Compound & Space group & System & Method & Remark & Result \\
\hline
SnGeO$_4$(100) & Cmmm, No. 65 & 9.7-Å-thick slab & DFT (PBE) & - & electron affinity 7.5 eV \\
Ni-Al compound Ni$_3$Al$_4$ & C2/m, No. 12 & - & MACE-MPA-0 (machine-learned potential) & without LO-TO splitting & ω$_{max}$(Γ) 397 cm^-1 \\